{"compound": "β-Ga₂O₃", "space_group": "C2/m", "system": "interstitial O complexed with interstitial O, charge +2, at a 3-fold site of O, C1 symmetry, local vibrational mode: the highest of 2, shared by the defect's O and O", "method": "r²SCAN", "fraction of the mode's kinetic energy on the other of the two defect O atoms": 0.36, "mode kinetic energy fraction on one of the two defect O atoms": 0.31, "fraction of the mode's kinetic energy on an O atom 1.41 Å from the defect O (larger fraction of 2 such atoms)": 0.18, "E_kin(atom)/E_kin(mode) for O at 1.41 Å from the defect O (smaller ratio of 2 such atoms)": 0.14}